[r2SCAN] wurtzite AlN [P63mc], Ga on Al's site next to interstitial N, charge +3, atom: N with 1 N at 1.14 Å and 1 Al at 2.30 Å, part of the defect: Bader charge of N (ground state) = -0.15 e